compound  system  method  remark  ⁶⁷Zn C_Q [MHz]
a-InGaZnO (In:Ga:Zn = 1:1:4)  Zn atom (bonded to 4 O at 1.90 to 2.04 Å) (the lower in coupling of 2 such), defect-free, melt-quenched sample 1  r²SCAN with semicore states  such values missed their lab check; a learned potential made the glass  -19.4